First-principles data

| Crystal | Space group | Case | Functional | Remark | Result |
|---|---|---|---|---|---|
| Y$_4$ZnSe$_3$ | I4/mmm | point defect Cl$_\text{Se}$ (site 1 of 2), 1/12 substitution | GAM | - | near-Fermi-level density of states (DOS, window half-width ≈ 0.4 eV) 0.486 states/eV per atom |
| Cr$_4$Al$_{13}$Si$_4$ | I$\bar{4}$m2 | - | PBEsol | - | near-Fermi-level density of states (DOS, window half-width ≈ 0.4 eV) 0.386 states/eV per atom; electron spin polarization in an energy window around E$_F$ 2.67 %; maximum atom-resolved spin moment 0.280 Bohr magnetons |
| TiMo$_2$NbSe$_8$ | Pmm2 | neutral point defect Ti$_\text{Mo}$ (site 2 of 2), supercell of 24 atoms | HSE06 | - | near-Fermi-level density of states (DOS, window half-width ≈ 0.4 eV) 0.360 states/eV per atom |
| Sn$_2$Te | P2$_1$/m | - | HSE06 | - | near-Fermi-level density of states (DOS, window half-width ≈ 0.4 eV) 0.119 states/eV per atom |
| Ba$_2$CuO$_3$ | Immm | point defect N$_\text{O}$ (next to 2 Cu), x_N = 16.7% | r²SCAN | - | near-Fermi-level density of states (DOS, window half-width ≈ 0.4 eV) 0.332 states/eV per atom |
| PdAl | P213 | Sn substituting for Al, 1 in 16 | PBEsol | - | near-Fermi-level density of states (DOS, window half-width ≈ 0.4 eV) 0.219 states/eV per atom |
| MoSiC$_2$ | P$\bar{4}$m2 | neutral point defect V$_\text{Mo}$, supercell of 32 atoms | r²SCAN | - | near-Fermi-level density of states (DOS, window half-width ≈ 0.4 eV) 0.520 states/eV per atom |
| La$_2$AuGa$_7$ | P$\bar{4}$m2 | - | HSE06 | - | near-Fermi-level density of states (DOS, window half-width ≈ 0.4 eV) 0.229 states/eV per atom |
| HfZrV$_4$ | F$\bar{4}$3m | neutral vanadium antisite on the Zr site, supercell of 24 atoms | rVV10 | - | near-Fermi-level density of states (DOS, window half-width ≈ 0.4 eV) 1.894 states/eV per atom |
| Ir2Ni3Cu3Al8 | P4mm | - | optB88-vdW | - | near-Fermi-level density of states (DOS, window half-width ≈ 0.4 eV) 0.335 states/eV per atom |
| La$_3$Co$_2$In$_4$ | P3 | neutral point defect La$_\text{Co}$ (6-fold site), supercell of 27 atoms | PBEsol | - | near-Fermi-level density of states (DOS, window half-width ≈ 0.4 eV) 0.781 states/eV per atom |
| Pd2Au5Hg2 | C2/m | - | LDA | - | near-Fermi-level density of states (DOS, window half-width ≈ 0.4 eV) 0.336 states/eV per atom |
| Rh$_7$Sn | Fm$\bar{3}$m | - | HSE12s | - | near-Fermi-level density of states (DOS, window half-width ≈ 0.4 eV) 0.723 states/eV per atom |
| Rh$_3$NiAl$_4$ | P4/mmm | - | LDA | - | near-Fermi-level density of states (DOS, window half-width ≈ 0.4 eV) 0.373 states/eV per atom |
| Fe$_4$GaAl$_3$ | Pmmm | point defect Os$_\text{Fe}$ (next to 8 Al), 1/16 substitution | SOGGA | - | near-Fermi-level density of states (DOS, window half-width ≈ 0.4 eV) 1.066 states/eV per atom; electron spin polarization in an energy window around E$_F$ -58.08 %; net spin magnetic moment per cell 11.15 Bohr magnetons; maximum atom-resolved spin moment 1.036 Bohr magnetons |
| PtPd$_5$ | P$\bar{6}$m2 | point defect Ag$_\text{Pd}$ (site 2 of 3), 1/45 substitution | PBEsol | - | near-Fermi-level density of states (DOS, window half-width ≈ 0.4 eV) 1.802 states/eV per atom |
| Hf$_2$V$_3$Rh | R$\bar{3}$m | neutral point defect Hf$_\text{V}$, supercell of 24 atoms | r2SCAN+SOC | - | near-Fermi-level density of states (DOS, window half-width ≈ 0.4 eV) 0.838 states/eV per atom |
| La$_2$Au$_3$Zn$_6$ | P31m | neutral point defect Au$_\text{Zn}$ (8-fold site), supercell of 33 atoms | HSE06 | - | near-Fermi-level density of states (DOS, window half-width ≈ 0.4 eV) 0.486 states/eV per atom |
| Hf$_5$MoSi$_4$ | P4/m | neutral point defect Mo$_\text{i}$, supercell of 30 atoms | HSE06 | - | near-Fermi-level density of states (DOS, window half-width ≈ 0.4 eV) 0.331 states/eV per atom |
| Fe$_3$CoSi$_4$ | R3 | - | HSE12s | - | near-Fermi-level density of states (DOS, window half-width ≈ 0.4 eV) 0.248 states/eV per atom; electron spin polarization in an energy window around E$_F$ -28.85 %; maximum atom-resolved spin moment 2.091 Bohr magnetons |
| orthorhombic MnAl$_6$ | - | point defect Si$_\text{Al}$ (site 2 of 3), x_Si = 4.17% | r²SCAN | - | near-Fermi-level density of states (DOS, window half-width ≈ 0.4 eV) 0.305 states/eV per atom |
| Ag2Al | P-62m | - | PBEsol | - | near-Fermi-level density of states (DOS, window half-width ≈ 0.4 eV) 0.261 states/eV per atom |
| La$_3$Se$_4$ | I$\bar{4}$3d | point defect P$_\text{Se}$, x_P = 12.5% | PBEsol | - | near-Fermi-level density of states (DOS, window half-width ≈ 0.4 eV) 0.554 states/eV per atom |
| Ta3Ni | Pm-3n | - | BLYP | - | near-Fermi-level density of states (DOS, window half-width ≈ 0.4 eV) 1.010 states/eV per atom |
| Ba5InAl5 | P-6m2 | - | PBEsol | - | near-Fermi-level density of states (DOS, window half-width ≈ 0.4 eV) 0.661 states/eV per atom |
| SrMg2PtSi | I4mm | Au substituting for Pt, 1 in 5 | HSE06 | - | near-Fermi-level density of states (DOS, window half-width ≈ 0.4 eV) 0.310 states/eV per atom |
| MgCu$_3$O$_4$ | Pm$\bar{3}$m | - | r²SCAN | - | near-Fermi-level density of states (DOS, window half-width ≈ 0.4 eV) 0.529 states/eV per atom |
| Ca3PdAg2 | P4/mmm | Pt substituting for Pd, 1 in 4 | AM05 | - | near-Fermi-level density of states (DOS, window half-width ≈ 0.4 eV) 0.553 states/eV per atom |
| Ti2TaNbC4 | I4/mmm | Si substituting for C (next to 2 Nb, 2 Ta and 2 Ti), 1 in 16 | r2SCAN+rVV10+SOC | - | near-Fermi-level density of states (DOS, window half-width ≈ 0.4 eV) 0.298 states/eV per atom |
| Ga3AlN2As2 | P3m1 | Te substituting for As (next to 4 Ga), 25% Te | PBEsol | - | near-Fermi-level density of states (DOS, window half-width ≈ 0.4 eV) 0.214 states/eV per atom |
| YAgAl | P-6m2 | - | OFR2 | - | near-Fermi-level density of states (DOS, window half-width ≈ 0.4 eV) 0.570 states/eV per atom |
| Ta$_{13}$Nb$_3$ | Amm2 | neutral point defect V$_\text{Ta}$ (site 3 of 7), supercell of 32 atoms | revTPSS | doubtful | near-Fermi-level density of states (DOS, window half-width ≈ 0.4 eV) 1.217 states/eV per atom |